First-principles data

α-aluminum(III) oxide (#167), substitutional calcium impurity at the aluminum site next to a substitutional calcium impurity at the aluminum site (CaAl–CaAl), charge -1, spin 1/2, about C1 symmetry, nucleus: Ca with 6 O at 2.08 to 2.34 Å, part of the defect, 2.12 Å from the atom with the most spin
functional: hybrid DFT (HSE06)
quadrupole coupling constant e²qQ/h of ⁴³Ca: -4.91 MHz
η: 0.34
local spin population from Voronoi analysis: 0.017 electrons
s-projected spin magnetization within the atom's PAW sphere: 0.003 electrons
local p-channel spin population (PAW-sphere projection): 0.007 electrons
d-orbital spin population in the atom's PAW sphere: 0.010 electrons

monoclinic HfO2 (P21/c), Ca on Hf's site, charge -1, spin 1/2, about C1 symmetry, nucleus: Ca with 7 O at 2.20 to 2.41 Å, part of the defect, 2.28 Å from the atom with the most spin
functional: DD-PBE0 on HSE06 geometries
remark: this charge is never the stable one
quadrupole coupling constant e²qQ/h of ⁴³Ca: -1.72 MHz
local spin population from Voronoi analysis: -0.002 electrons